First-principles data

ScPO3 (space group R3m)
functional: r2SCAN
remark: doubtful
mean electron mass: 3.47 m_e

rocksalt PbSe, Ti at the Pb position, site fraction 1/16
functional: TASK
remark: doubtful
net spin moment of the cell: 1.995 μB
largest spin moment on one atom: 1.429 μB

Mg2Pd3Si (space group No. 166), Bi at the Si position, site fraction 1/4
functional: r2SCAN
density of states within about 0.4 eV of the Fermi level: 0.271 states/eV per atom

CeScSb (space group No. 139)
functional: TASK
net moment: 1.0 μB/atom

Ag7Al (space group P4/mmm), neutral Ag vacancy (site 3 of 4), 32-atom cell
functional: LDA
remark: doubtful
density of states within about 0.4 eV of the Fermi level: 0.311 states/eV per atom

rutile VO2 (space group P42/mnm), S substituting for O, 1 in 16
functional: PBEsol
density of states within about 0.4 eV of the Fermi level: 0.539 states/eV per atom
spin polarisation near the Fermi level: 65.51 %
net spin moment of the cell: 7.762 μB
largest spin moment on one atom: 0.931 μB

MgHf2C (space group No. 160), Cl at the C position, site fraction 1/7
functional: r2SCAN
lattice constant a: 3.314 Å
lattice constant c: 23.34 Å
mean distance from the doped site to its 6 nearest neighbours: 2.448 Å
change in volume per atom: 1.467 %

Zn3SiGe2C3S3 (space group P31m)
functional: r2SCAN
volume: 15 Å³/atom

PdNi3Se6 (space group No. 146), neutral Ni vacancy (site 2 of 3), 30-atom cell, chemical potentials of the pure elements
functional: TM
remark: doubtful: it includes the strain energy of another functional's geometry
defect formation energy: 1.3 eV

Mn2SCl2 (space group C2/m), neutral S vacancy, 30-atom cell
functional: r2SCAN+rVV10
net spin moment of the cell: 0.000 μB
largest spin moment on one atom: 4.464 μB

SrAu2Ag2 (space group No. 139), (100) surface, 6.2 Å thin film
functional: SevenNet-l3i5 (machine-learned potential)
surface energy: 0.7 J/m2

Nb6FeAs2 (space group No. 157), neutral As vacancy, 27 atoms per supercell
functional: rMGGAC
density of states within about 0.4 eV of the Fermi level: 0.663 states/eV per atom

CaZnAsCl (space group No. 166), nanosheet, 2 layers thick
functional: LDA
cleavage energy: 0.2 J/m2

Y5RhPd4 (space group No. 123)
functional: PBEsol
lowest optical phonon at the zone centre (negative if imaginary): 38.44 cm⁻¹

Sr2CuFeO3S (space group P4/nmm), (100) surface, 5.8 Å film
functional: HSE06
remark: doubtful: a reported test of magnetic order or of stability may not show what is said of it
net moment: 0.6 μB/atom

HfAlC2 (space group P4/mmm)
functional: LDA
density of states within about 0.4 eV of the Fermi level: 0.532 states/eV per atom